| Formula | Space group | System | Theory | Remark | Result |
|---|---|---|---|---|---|
| TiPtSe2Te2 | No. 164 | - | r2SCAN+D3(BJ) | - | DOS within ~0.4 eV of EF 0.477 states/eV per atom; spin polarisation in the vicinity of the Fermi level 33.44 %; maximum atom-resolved spin moment 0.262 Bohr magnetons |
| MoCrSi4 | C2/m | - | DFT-PBEsol | - | DOS within ~0.4 eV of EF 0.158 states/eV per atom |
| TiNbRu2 | Fm-3m | - | DFT-PBE | - | DOS within ~0.4 eV of EF 0.870 states/eV per atom |
| Ta2Mo2S7Te | No. 8 | - | PBE+D3(BJ) | doubtful | DOS within ~0.4 eV of EF 0.422 states/eV per atom |
| PbCdTe2 | No. 166 | Al on the Cd site, 25% Al | DFT (LDA) | - | DOS within ~0.4 eV of EF 0.216 states/eV per atom |
| V5CrSi2 | No. 115 | - | DFT (LDA) | - | DOS within ~0.4 eV of EF 1.165 states/eV per atom |
| W2MoCrN4 | No. 156 | neutral vacancy on the Mo sublattice, 32-atom cell | LAK | - | DOS within ~0.4 eV of EF 0.302 states/eV per atom; spin polarisation in the vicinity of the Fermi level -4.18 %; total spin magnetic moment of the cell 12.22 Bohr magnetons; maximum atom-resolved spin moment 2.841 Bohr magnetons |
| Hf2CN | P2/m | H substituting for N (site 1 of 2), 1 in 6 | DFT-PBEsol | - | DOS within ~0.4 eV of EF 0.225 states/eV per atom |
| Nb2Mo2Se5S | No. 6 | - | DFT-r2SCAN | - | DOS within ~0.4 eV of EF 0.374 states/eV per atom; alloy formation enthalpy from the P21/m parent compounds NbMoSe3 and NbMoS3 26.64 meV/atom |
| Y3ScCu4 | No. 229 | - | DFT-PBE | - | DOS within ~0.4 eV of EF 0.770 states/eV per atom |
| Mo2Pt4NiSi5 | No. 6 | Sb on the Si site (site 5 of 5), 1 in 10 | AM05 | - | DOS within ~0.4 eV of EF 0.461 states/eV per atom |
| AgAl3 | No. 65 | - | DFT-PBE | - | DOS within ~0.4 eV of EF 0.356 states/eV per atom |
| Co2HfSi2 | I4/mmm | In substituting for Si, 25% In | DFT (LDA) | - | DOS within ~0.4 eV of EF 0.648 states/eV per atom |
| C15 NbCr2 | Fd-3m | W substituting for Nb, 1 in 8 | DFT (LDA) | doubtful | DOS within ~0.4 eV of EF 1.094 states/eV per atom |
| RuCoAl2 | No. 225 | - | rev-vdW-DF2 | - | DOS within ~0.4 eV of EF 0.635 states/eV per atom |
| MnP-type nickel germanide(010) surface | - | 3.4 Å film | DFT (LDA) | - | DOS within ~0.4 eV of EF 0.667 states/eV per atom |
| yttrium dodecaboride | No. 225 | - | DFT-PBE | doubtful | DOS within ~0.4 eV of EF 0.076 states/eV per atom |
| C15 HfZn2 | - | vanadium on the Hf site, 1 in 8 | DFT-r2SCAN | - | DOS within ~0.4 eV of EF 0.846 states/eV per atom; total spin magnetic moment of the cell 0.000 Bohr magnetons; maximum atom-resolved spin moment 0.001 Bohr magnetons |
| Ti2CdPb | No. 47 | - | DFT (LDA) | - | DOS within ~0.4 eV of EF 0.952 states/eV per atom |
| silicon carbide(11-20) surface | No. 194 | 8.6 Å film | DFT-PBE | doubtful | DOS within ~0.4 eV of EF 0.139 states/eV per atom |
| Hf2Ti2CN3 | No. 166 | neutral vacancy on the N sublattice (next to 3 Hf and 3 Ti), 32-atom cell | rSCAN | - | DOS within ~0.4 eV of EF 0.291 states/eV per atom |
| hexagonal GST124 | No. 166 | - | DFT (LDA) | - | DOS within ~0.4 eV of EF 0.480 states/eV per atom |
| MoRu2IrO8 | No. 6 | - | DFT (LDA) | - | DOS within ~0.4 eV of EF 0.630 states/eV per atom; spin polarisation in the vicinity of the Fermi level 3.64 %; maximum atom-resolved spin moment 0.120 Bohr magnetons |
| Ni3Si | Pm-3m | neutral Si vacancy, 32-atom cell | DFT-PBEsol | doubtful | DOS within ~0.4 eV of EF 0.744 states/eV per atom; spin polarisation in the vicinity of the Fermi level -14.67 % |
| vanadium(III) oxychloride | No. 59 | Co on the vanadium site, 25% Co | DFT-r2SCAN | - | DOS within ~0.4 eV of EF 0.307 states/eV per atom; spin polarisation in the vicinity of the Fermi level 99.07 %; total spin magnetic moment of the cell 8 Bohr magnetons; maximum atom-resolved spin moment 2.611 Bohr magnetons |
| LaIrSi3 | No. 107 | Al on the Si site (5-fold site), 16.7% Al | DFT-PBE | - | DOS within ~0.4 eV of EF 0.329 states/eV per atom |
| cubic Laves phase CaNi2 | - | Hf on the Ca site, 1 in 8 | DFT-PBEsol | - | DOS within ~0.4 eV of EF 0.769 states/eV per atom |
| Ba2LaCu2TaO8 | P4/mmm | neutral Ta-on-Cu antisite, 28-atom cell | DFT-PBE | - | DOS within ~0.4 eV of EF 0.112 states/eV per atom |
| NaLi5 | P-3m1 | - | LAK | - | DOS within ~0.4 eV of EF 0.422 states/eV per atom |
| GdCo3Ni2 | No. 65 | - | rSCAN | not the ground state | DOS within ~0.4 eV of EF 0.948 states/eV per atom; spin polarisation in the vicinity of the Fermi level -66.02 %; maximum atom-resolved spin moment 6.654 Bohr magnetons |
| cubic rhenium trioxide | No. 221 | neutral vacancy on the O sublattice, 32-atom cell | MS2 | doubtful | DOS within ~0.4 eV of EF 0.326 states/eV per atom |
| LaIn3 | Pm-3m | neutral La-on-In antisite, 32-atom cell | DFT-PBEsol | - | DOS within ~0.4 eV of EF 0.517 states/eV per atom |